Simulation summary

| Formula | Symmetry | System | Theory | Result | experimental value |
|---|---|---|---|---|---|
| rutile magnesium fluoride | P4<sub>2</sub>/mnm | - | DFT-PBE | unit-cell parameter a 4.684 angstrom; unit cell dimension c 3.084 angstrom; crystal density 3.058 g/cc; average distance from each atom to its closest neighbor 2.010 angstrom; minimum distance between any two atoms 2.010 angstrom | a = 4.623, c = 3.052 Å (tetragonal, 298 K), density = 3.2 g/cm³ |
| cobalt(II) iodide | - | 2D sheet | DFT-PBE | unit-cell parameter a 4.030 angstrom; average distance from each atom to its closest neighbor 2.791 angstrom; thickness between the outermost atoms 3.079 angstrom; average distance from I to its 3 nearest neighbors 2.791 angstrom | - |
| epsilon-Ag3Sn | Pmmn | - | DFT-PBEsol | unit-cell parameter a 4.769 angstrom; unit-cell edge length b 5.917 angstrom; unit cell dimension c 5.148 angstrom; crystal density 10.11 g/cc; average distance from each atom to its closest neighbor 2.920 angstrom; minimum distance between any two atoms 2.915 angstrom | a = 2.99, c = 4.81 Å (on the paper's own axes), density = 9.83 g/cm³ (aged filings) |
| HfSTe | - | 2D sheet | DFT-r2SCAN | unit-cell parameter a 3.787 angstrom; unit-cell edge length b 6.563 angstrom; average distance from each atom to its closest neighbor 2.654 angstrom; thickness between the outermost atoms 3.747 angstrom; average distance from Te to its 3 nearest neighbors 2.880 angstrom | - |
| Ga4Al2N5P | P3m1 | - | DFT-r2SCAN | unit-cell parameter a 3.259 angstrom; unit cell dimension c 16.17 angstrom | - |
| CsMgCl3 | R-3m | - | DFT-r2SCAN | unit-cell parameter a 7.267 angstrom; unit cell dimension c 27.03 angstrom; crystal density 3.186 g/cc; average distance from each atom to its closest neighbor 2.725 angstrom; average distance from Cl to its 2 nearest neighbors 2.504 angstrom | CsMgCl3 (hexagonal, CsNiCl3 type, P63/mmc): density = 3.09 g/cm³ (single crystal, X-ray density) |
| MnCd<sub>4</sub>S<sub>5</sub> | Cm | - | DFT-PBEsol | unit-cell parameter a 7.065 angstrom; unit-cell edge length b 4.079 angstrom; unit cell dimension c 16.74 angstrom | - |
| cubic SrTiO3 | Pm-3m | - | DFT-PBE | unit-cell parameter a 3.942 angstrom; crystal density 4.972 g/cc; average distance from each atom to its closest neighbor 2.134 angstrom; average distance from Ti to its 6 nearest neighbors 1.971 angstrom | a = 3.9 Å (cubic perovskite, ceramic, 298 K, powder XRD), density = 5110 kg/m³ (298 K) |
| GaInSeTe | Cm | - | rev-vdW-DF2 | unit-cell parameter a 11.50 angstrom; unit-cell edge length b 4.128 angstrom; unit cell dimension c 4.941 angstrom; crystal density 5.857 g/cc; average distance from each atom to its closest neighbor 2.630 angstrom; β angle of the conventional unit cell 109.1 degrees | - |
| AuPd | R-3m | Cu<sub>Pd</sub> center, 1-in-16 replacement | DFT-PBE | unit-cell parameter a 2.873 angstrom; unit cell dimension c 13.85 angstrom; average bond length at the dopant site (12 nearest neighbors) 2.834 angstrom; atomic volume change ΔΩ/Ω<sub>0</sub> -0.458 % | - |
| MgZnSiO4 | Imma | - | DFT-r2SCAN | unit-cell parameter a 5.694 angstrom; unit-cell edge length b 5.774 angstrom; unit cell dimension c 8.100 angstrom; crystal density 4.533 g/cc; average distance from each atom to its closest neighbor 1.781 angstrom; average distance from Mg to its 6 nearest neighbors 2.070 angstrom | - |
| Co<sub>6</sub>MoW | P-6m2 | Ni<sub>Co</sub> center (site 1 of 2), 8.33% Ni-doped | DFT-PBE | unit-cell parameter a 5.109 angstrom; unit cell dimension c 4.090 angstrom; average bond length at the dopant site (12 nearest neighbors) 2.538 angstrom; atomic volume change ΔΩ/Ω<sub>0</sub> 0.183 % | - |